We ran B2GP-PLYP-D3(BJ)//ωB97X-D3(BJ) on the gas-phase dissociative ionization e⁻ + WF(OH) → W(OH) + F⁺ + 2 e⁻ (remark: not checked against measurements; a ground state's spin is unsure) and found that its thermochemical threshold Eth(0 K) is 23.79 eV.
We ran CCSD(T)//ωB97X-D3(BJ) on the reaction AlHF(g) + e⁻ → AlF⁺(g) + H(g) + 2e⁻ (remark: not checked against measurements) and found that its thermochemical threshold Eth(0 K) is 11.04 eV.
When the gas-phase dissociative electron attachment e⁻ + AlH2(NHtBu) → AlH2⁻ + NHtBu is calculated with r2SCAN-D4//ωB97X-D3(BJ) (remark: not checked against measurements), the thermochemical threshold Eth(0 K) is 3.17 eV.
We ran B2GP-PLYP-D3(BJ)//ωB97X-D3(BJ) on the gas-phase dissociative electron attachment e⁻ + SiMe2(NEt2) → SiMe2⁻ + NEt2 (remark: not checked against measurements) and found that its thermochemical threshold Eth(0 K) is 2.53 eV.